trigonal SnGe3 (space group P3m1, No. 156), neutral vacancy on the Ge sublattice (VGe) (site 3 of 6), supercell of 32 atoms, under tin-rich conditions / PET-OMat-S (machine-learned potential) / E_f: 1.3 eV
ScGaN2 (space group P3m1), (11-20) surface, 5.1 Å film / HSE06 / valence band maximum below the vacuum level: 5.0 eV
SnBi (space group Cmce), (001) surface, 13.0 Å film / PBE (remark: doubtful) / mean density of states in a window of roughly ±0.2 eV centred on EF: 0.487 states/eV per atom
monoclinic Pb2WO5 (space group C2/m, No. 12), vanadium at the W position, 1 out of 4 / r2SCAN / unit cell dimension a: 13.91 Å / unit-cell edge length b: 5.756 Å / lattice parameter c: 7.268 Å / mean dopant–neighbour distance over the 4 closest atoms: 1.721 Å / ΔV/V (per-atom volumes): -4.710 %
antiperovskite Sc3AlC (space group Pm-3m), neutral Al-on-C antisite, 40-atom cell, from the pure elements / vdW-DF-C09 (remark: doubtful: it includes the strain energy of another functional's geometry) / E_f: 6.2 eV
Mg3PAs (space group Pmm2) / HSE06@PBE / theoretical largest gap near EF: 1.914 eV / theoretical electronic gap between occupied and empty levels: 1.914 eV
trigonal Cd3Se2Te (space group P3m1, No. 156), (11-20)-oriented surface, 4.4 Å thick / HSEsol / theoretical band gap: 2.7 eV
cubic La4Mg3Zn (space group Im-3m, No. 229) / PBE / speed of sound (longitudinal, polycrystalline): 3.673 km s⁻¹ / polycrystalline transverse sound velocity: 2.116 km s⁻¹ / Debye temperature from elastic constants: 225.3 K
hexagonal W3MoSe8 (space group P-6m2, No. 187), neutral vacancy on the Se sublattice (VSe) (site 2 of 4), 36-site supercell / r2SCAN+rVV10 / theoretical largest gap near EF: 0.782 eV / theoretical electronic gap between occupied and empty levels: 0.782 eV
HfVN2 (space group P-6m2) / MACE-MPA-0 (machine-learned potential) / average volume per atom: 10 Å3/atom
monoclinic SnPtS4 (space group C2/m, No. 12), atomically thin sheet, 2-layer slab / LDA / valence band maximum below the vacuum level: 6.0 eV
alpha-AgCuPO4, neutral Ag-on-P antisite defect (AgP), 28-site supercell / r2SCAN / mean radial shift ⟨Δr⟩ of the defect's first neighbours (negative if inward): 0.440 Å / displacement d_max of the most displaced host atom: 0.789 Å
α-quartz GeO2, (0001)-oriented surface, 5.7 Å thick / AM05 / EA: 6.2 eV
GaAlO3 (space group R3c), (11-20) surface, 9.8 Å film / PBEsol / valence band maximum below the vacuum level: 7.1 eV
tetragonal Ce2RuFeSi2 (space group P-4m2, No. 115) / r2SCAN (remark: doubtful) / mean density of states in a window of roughly ±0.4 eV centred on EF: 1.157 states/eV per atom / spin polarization near EF: 49.35 % / largest atomic spin magnetic moment: 0.750 μ_B
Sc2InAl3N6 (space group P31m) / LAK (remark: doubtful: it includes the strain energy of another functional's geometry) / ΔEf: -1.3 eV per atom